According to PBEsol, ordered Nb0.5Ta0.5W (space group P4/mmm, no. 123) has a bulk modulus of 259 GPa.